Calculated properties

Compound  Space group  Case  Method  Remark  Result
rutile TiO2  P42/mnm  Co on Ti's site, net spin 4 μB at charge -1 and 3 μB at charge -2  r2SCAN + one-dimensional multiphonon theory with HSE06 coupling  the spin is unsure; a lower electronic state was found; depends on the cell's size; depends on where the coupling is taken; such values missed their lab check badly, and real capture can be far faster  direct MPE electron capture cross section at 300 K (initial charge -1) 1e-18 cm²
wurtzite ZnO co-doped with Na (8.33% of cation sites) and Al (8.33% of cation sites)  -  zero stress, single Zn$_{40}$Na$_{4}$Al$_{4}$O$_{48}$ SQS, homogeneous polarization switching via the nonpolar h-BN-like phase  PBEsol  not checked against measurements  ferroelectric switching barrier 78.0 meV per formula unit; end-point energy difference of the switching path (final minus initial) at fixed dopant arrangement 3.1 meV per formula unit; switched charge density along c divided by two (P$_{s}$) 84.2 μC/cm²
reaction Ni(dmap)2* → Ni(dmap)* + dmap* on Ni/Si-terminated NiSi(111) precovered with 5.2 Cl per nm²  -  1.54 nm² cell, dmap: 1-dimethylamino-2-propoxide  harmonic transition-state theory on RPBE//rev-vdW-DF2  the layer rearranges into a higher form than its reference, and a lower one may exist; the search may have missed a lower arrangement of the layer; a lower path may have been missed; may be too fast, as any rise to the separated fragments isn't counted  log10 of the reactive sticking probability at 300 °C, assuming no blocking by the layer -9.6
amorphous In-Ga-Zn-O (In:Ga:Zn = 2:3:1)  -  Ga atom (bonded to 4 O; 3.43 Å from the defect) at an O vacancy holding two H (charge +2; as one H on metal and a hydroxyl; the missing O was bonded to 1 In, 2 Ga and 1 Zn; nearest metals Ga at 1.8 Å, Ga at 2.3 Å, In at 2.4 Å, Zn at 2.8 Å and Ga at 3.4 Å)  r2SCAN  such values missed their lab check; a learned potential made the glass  quadrupole interaction constant C_Q of the ⁷¹Ga nucleus -12.8 MHz; quadrupole asymmetry parameter η 0.19
polar orthorhombic HfO$_{2}$ (space group 29) with cation-site Nd at 6.25% and compensating O vacancies on 1.56% of the O sublattice  -  (111) film with ε$_{xx}$ = ε$_{yy}$ = +2% in the film plane, one Hf$_{30}$Nd$_{2}$O$_{63}$ SQS supercell, homogeneous reversal via space group Pbcm, O atoms traversing the cation planes  LDA  the same calculation in r2SCAN+rVV10 missed its lab check; real films switch at far lower fields  intrinsic switching field from the maximum slope of the energy path, forward 20.6 MV/cm; E$_{c}$ (intrinsic, max. path slope, backward) 19.2 MV/cm
monoclinic HfO$_{2}$  -  substitutional yttrium on the hafnium site complexed with substitutional tantalum on the hafnium site (Y$_{\mathrm{Hf}}$–Ta$_{\mathrm{Hf}}$), charge +1, spin 1/2, about C1 symmetry, nucleus: Ta with 7 O at 1.90 to 2.20 Å, part of the defect, 3.71 Å from the atom with the most spin  HSE06  transition-metal guests' couplings missed their lab check; the PAW potential made test molecules' isotropic parts too large; the isotropic part lacks core polarization; in a test radical the isotropic part was over 25% off the all-electron value  smallest-magnitude principal value of the ¹⁸¹Ta hyperfine coupling tensor -1.86 MHz; tantalum-181 hyperfine A-tensor principal value of intermediate magnitude -2.29 MHz; principal ¹⁸¹Ta hyperfine coupling constant (largest in magnitude) -2.49 MHz
bare (10$\bar{1}$0) facet of hexagonal wurtzite ZnO  -  F atom (bonded to 2 Zn of the surface) of the adsorbed product of the step WF6 → WF5* + F*, adsorption density 0.75 nm⁻²  PBEsol ΔSCF on r2SCAN+rVV10 geometries  not checked against measurements; the product may have lower forms  ΔBE(F 1s) vs. F bonded to W in WF$_{6}$(g) -4.38 eV
isolated Ru adatom at the A-type step (square microfacet) of Re(0001)  -  -  RPBE  the same calculation in r2SCAN+rVV10 missed its lab check on barriers  terrace migration energy for hopping, upper terrace 0.581 eV; ledge diffusion barrier, hopping at the foot of the step 1.147 eV; descent saddle-point energy for the hop mechanism, relative to the upper-edge adsorption site 1.015 eV; additional step-edge barrier for hopping down, taken as descent saddle energy minus terrace saddle energy 0.255 eV; activation energy for step descent via the exchange mechanism, starting at the upper edge 0.873 eV; step-edge (Ehrlich–Schwoebel) barrier for interlayer exchange, descent saddle minus terrace saddle 0.113 eV
diffusion of the pair of substitutional Zn and a vacancy on Ru sites in bulk CsCl-type RuAl  -  -  RPBE  not checked against measurements  diffusion barrier 2.17 eV
bilayer of GaSe-type Ga2SSe (S-Ga-Ga-Se from the bottom) on GaSe-type Ga2SSe (Se-Ga-Ga-S from the bottom) midway between AbbA BccB and AbbA CaaC stacking  -  registry given bottom first, anions in caps  HSE06-D3(BJ) on r2SCAN+rVV10 geometries  not checked against measurements; sensitive to the layer spacing, which this method didn't relax  ΔE$_{stack}$ w.r.t. AbbA BccB 21.17 meV per unit cell
single F-for-O substitution in a low-density model of amorphous InGaZnO$_{4}$ at 5.53 g/cm³  -  threefold O site in the pristine host, with Ga at 1.81 Å, Zn at 1.92 Å and In at 2.13 Å  r2SCAN  a learned potential made the glass; not checked against measurements; one site in one model  Fermi level, counted upwards from the conduction band minimum, at which the ion takes two electrons and parts into a neutral O vacancy and a distant ion (charge +1) 0.32 eV
gas-phase reaction Sn(CH$_{3}$)$_{4}$ + HCOOH → Sn(HCOO)(CH$_{3}$)$_{3}$ + CH$_{4}$  -  -  PW6B95-D3(BJ)//ωB97X-D3(BJ)  -  enthalpy change of the reaction at 298 K -98.4 kJ/mol
Ge(110), each top Ge atom capped by one H, after adsorption of 1.5 H nm⁻²  -  removal of one surface atom as GeH2(g), 1.36 nm² supercell  HSE06//r2SCAN+rVV10  not checked against measurements; a rebuilt layer, which a real surface needn't reach; an upper bound  ΔE$_{removal}$ at the most favorable site found, with any ligands drawn from the surface 3.89 eV
β-Si$_{3}$N$_{4}$(0001) with surface densities of 6.0 nm⁻² for NH$_{2}$ and 6.0 nm⁻² for NH  -  band of the N-H stretch of weakly hydrogen-bonded NH bonded to Ru and Si (one mode per cell) at the reacting site after the step N-H* + Ru(EtCp)(dmpd) → N-Ru(EtCp)* + Hdmpd (dmpd = 2,4-dimethylpentadienyl), 1.5 nm² surface cell  rev-vdW-DF2  not checked against measurements; the product may have lower forms  absolute IR intensity A per cell (E-field perpendicular to the surface) 3.3 km/mol
initially unpassivated InP(110) with bromine adsorbed to an areal density of 10.9 atoms/nm²  -  1.47 nm² supercell  r2SCAN+rVV10  a rebuilt layer, which a real surface needn't reach  average Bader charge before modification on lifted surface In bonded to 2 added Br 0.87 e; mean Bader charge on the modified surface, lifted In bonded to 2 added Br 1.19 e; ⟨d(In–P)⟩ before modification (unbroken back bonds, lifted surface In bound to 2 added Br) 2.509 Å; final mean length of the In–P back bonds that survive modification, for surface In lifted and bonded to 2 added Br 2.589 Å
polar orthorhombic (Pca21) ZrO2 with Be on 3.12% of the cation sites and compensating vacancies on 1.56% of the O sites  -  clamped to the polar phase's (001) plane at 0% biaxial strain, in its own lowest orientation, one quasi-random Zr31BeO63 cell  r2SCAN+rVV10  -  CN_eff(Be) 3.0; mean bond distance of Be to its bonded neighbours 1.565 Å; CN_eff(Zr) 6.6; mean bond distance of Zr to its bonded neighbours 2.141 Å; CN_eff(O) 3.3; mean bond distance of O to its bonded neighbours 2.115 Å
isolated Ag adatom on Co(0001) under 1.5% biaxial tensile strain  -  -  transition-state theory on RPBE  not checked against measurements; only a scale, as the barrier is under 3 kT  hop frequency per pathway in the easiest direction at 25 °C 2.2e+11 s⁻¹; hop frequency per pathway in the easiest direction at 100 °C 2.9e+11 s⁻¹; hop frequency per pathway in the easiest direction at 250 °C 4.1e+11 s⁻¹; hop frequency per pathway in the easiest direction at 400 °C 4.9e+11 s⁻¹
corundum (Al$_{2}$O$_{3}$)  -  substitutional lanthanum on the aluminum site complexed with substitutional calcium on the aluminum site (La$_{\mathrm{Al}}$–Ca$_{\mathrm{Al}}$), charge 0, spin 1/2, about C1 symmetry, nucleus: O with 4 Al at 1.85 to 1.99 Å, 2.58 Å from the atom with the most spin  PBEsol on HSE06 geometries  -  isotropic hyperfine parameter a for ¹⁷O -2.08 MHz; ¹⁷O anisotropic HFCC A$_{aniso}$ (A∥ = A$_{iso}$ + 2A_aniso) -5.20 MHz; C$_{Q}$(¹⁷O) 2.15 MHz; integrated spin magnetization in the atom's Voronoi volume 0.030 electrons
rutile SnO$_{2}$  #136  substitutional copper on the tin site (Cu$_{\mathrm{Sn}}$), total spin moment of 3 μB in the 0 charge state and 2 μB in the -1 charge state  DD-r2SCAN + one-dimensional multiphonon theory with HSE06 coupling  the spin is unsure; the carrier changes its orbital on the way; other routes probably dominate; such values missed their lab check badly, and real capture can be far faster  direct MPE electron capture cross section at 300 K (initial charge 0) 9.5e-24 cm²
the gas-phase oxidative addition Rh(hfac)(CO)2 + CH3CH2I → Rh(C2H5)(hfac)I(CO)2  -  hfac: hexafluoroacetylacetonate  PW6B95-D3(BJ)//ωB97X-D3(BJ)  the same calculation in ωB97M-V missed its lab check on transition metals' reaction enthalpies  enthalpy change of the reaction at 298 K -4.0 kJ/mol
monoclinic ZrO2  P21/c  Cd on Zr's site, net spin 1 μB at charge -1 and 0 μB at charge -2  DD-r2SCAN  one charge is never the lowest (negative U); the host also self-traps holes; such values missed their lab check  vertical luminescence energy for valence-band hole capture, initial defect charge -2 0.41 eV; vertical absorption energy for exciting a valence band electron to the defect at charge -1 2.81 eV
amorphous Si4O5N2  -  reaction Si-O + H2 → Si-H + H-O of one molecule with one Si-O bond, at one 1.62 Å bond picked as typical, with the attacked Si bonded to 3 O and 1 N, and the leaving O to 2 Si at an angle of 124° to the bond  rev-vdW-DF2 on r2SCAN+rVV10 geometries  the same calculation in r2SCAN+rVV10 missed its lab check on reaction energies; a learned potential made the glass; the attacked bond doesn't fully break  energy of the product minus that of the free molecule plus the empty glass 1.87 eV
gas-phase reaction Sc(OH)Br$_{2}$ + H$_{2}$O → Sc(OH)$_{2}$Br + HBr  -  -  collision-limit rate theory on PW6B95-D3(BJ)//ωB97X-D3(BJ)  the same calculation in ωB97M-V missed its lab check on rates; no saddle was found, and the real rate may be far lower; the pair may be trapped as a complex  upper-bound log₁₀[k$_{∞}$(100 °C)/(cm³ molec⁻¹ s⁻¹)] -14.6; upper-bound log₁₀[k$_{∞}$(200 °C)/(cm³ molec⁻¹ s⁻¹)] -13.4; upper-bound log₁₀[k$_{∞}$(300 °C)/(cm³ molec⁻¹ s⁻¹)] -12.5; upper-bound log₁₀[k$_{∞}$(400 °C)/(cm³ molec⁻¹ s⁻¹)] -11.9
amorphous In-Ga-Zn-O (In:Ga:Zn = 3:2:1)  -  O atom (bonded to 1 In and 2 Ga; 2.57 Å from the defect) at interstitial H (charge -1; as H on metal; nearest metals Ga at 1.7 Å, Zn at 1.7 Å, Ga at 2.4 Å, In at 2.9 Å and In at 2.9 Å)  LAK on r2SCAN geometries  such values missed their lab check; a learned potential made the glass; usually not the lowest form at this charge  C_Q (e²qQ/h) of ¹⁷O 3.83 MHz
amorphous In-Zn oxide (In:Zn = 1:2)  -  O atom (bonded to 2 In and 2 Zn; 3.76 Å from the defect) at an O vacancy (charge 0; the missing O was bonded to 5 Zn; nearest metals Zn at 1.7 Å, Zn at 1.8 Å, Zn at 2.0 Å, Zn at 2.1 Å and Zn at 2.5 Å)  LAK on r2SCAN geometries  such values missed their lab check; a learned potential made the glass; it may ionize in a larger cell  C_Q (e²qQ/h) of ¹⁷O 2.08 MHz
amorphous Ga$_{2}$O$_{3}$ (a-Ga$_{2}$O$_{3}$)  -  O atom (bonded to 3 Ga; 2.67 Å from the defect) at an O vacancy holding one H (charge +1; as H on metal; the missing O was bonded to 3 Ga; nearest metals Ga at 1.7 Å, Ga at 2.1 Å, Ga at 2.3 Å, Ga at 3.3 Å and Ga at 3.3 Å)  r2SCAN  not checked against measurements; a learned potential made the glass; without the cell's charged background, about 0.2 eV higher per unit of positive charge; with the core hole its sign may differ  initial-state O 1s core-level shift (CLS) from the mean O binding energy in the defect-free film 0.09 eV; change in the atom's initial-state O 1s binding energy on introducing the defect 0.17 eV
gas-phase dissociative ionization e⁻ + CrCpF → CrCp⁺ + F + 2 e⁻  -  -  CCSD(T)//ωB97X-D3(BJ)  not checked against measurements  thermodynamic threshold energy at 0 K 12.06 eV
2-atom Pd cluster on α-SiO$_{2}$(101) (cristobalite) with a surface F density of 4.9 nm⁻²  -  lowest-energy structure found, unreacted with the surface  HSE06+D3(BJ)//r2SCAN+rVV10  the same calculation in r2SCAN+rVV10 missed its lab check; an atom lies within the surface  energy gain per atom on clustering of isolated adatoms (positive if clustering is favourable) 0.35 eV; E$_{detach}$ (one atom to an isolated adatom) 0.70 eV
aqueous-phase reaction of HF plus H$_{3}$O⁺ with the tin silicate model cluster Sn(OH)$_{3}$–OSi(OH)$_{3}$ that breaks the Sn–O bond  -  1 M pre-complexed etchant, +3 explicit H2O, new metal-ligand bond forms first  ωB97M-V/C-PCM//B3LYP-D4  this method missed its lab check; includes the metal's uptake of water; the metal may hold too few waters; forms with a further bridge, which can be much lower, were left out  Gibbs energy ΔG of the Sn–O bond-breaking transition state TS3 at 25 °C referenced to infinitely separated reactants -46.8 kJ/mol
a-InGaO (In:Ga = 1:5)  -  Ga atom (bonded to 4 O; 3.74 Å from the defect) at an O vacancy holding two H (charge +2; as one H on metal and a hydroxyl; the missing O was bonded to 3 Ga; nearest metals Ga at 1.9 Å, Ga at 1.9 Å, Ga at 3.1 Å, Ga at 3.8 Å and Ga at 3.9 Å)  r2SCAN  not checked against measurements; a learned potential made the glass; without the cell's charged background, about 0.2 eV higher per unit of positive charge; with the core hole its sign may differ  initial-state Ga 1s core-level shift (CLS) from the mean Ga binding energy in the defect-free film 0.24 eV; change in the atom's initial-state Ga 1s binding energy on introducing the defect 0.28 eV
InAl$_{3}$P$_{4}$  #215  substitutional cerium on the indium site (Ce$_{\mathrm{In}}$), chemically ordered alloy  DD-RSH-CAM  a charge may not be stable; not checked against measurements  maximum stable charge state 1 e; lowest stable charge state 0.00 e
monoclinic HfO$_{2}$, space group P21/c, with Sc on 12.5% and Mo on 6.25% of cation sites  -  fully relaxed Hf$_{26}$Sc$_{4}$Mo$_{2}$O$_{64}$ supercell, one special quasi-random structure  r2SCAN+rVV10  not checked against measurements  energy relative to the polar orthorhombic Pca2_1 phase -48.0 meV per formula unit